Compound; Method; Remark; Adsorption energy at the step's foot, from the free atom (negative if bound) [eV]
isolated Mg adatom at the A-type step (square microfacet) of Hf(0001); RPBE; "the same calculation in r2SCAN+rVV10 missed its lab check on metal adatoms; the slab's magnetism may be an artefact"; -1.910
Pt monomer at a close-packed step on Ag(100); r2SCAN+rVV10; "this method missed its lab check on metal adatoms; the adatom is metastable, as it's lower once it enters or rearranges the surface"; -5.128
a single Cr adatom at an A step (with a square microfacet) of Cu(111); DFT (PBEsol); the same calculation in r2SCAN+rVV10 missed its lab check on metal adatoms; -3.242
isolated Al adatom at the A-type step (square microfacet) of Ir(111); DFT (PBEsol); the same calculation in r2SCAN+rVV10 missed its lab check on metal adatoms; -6.193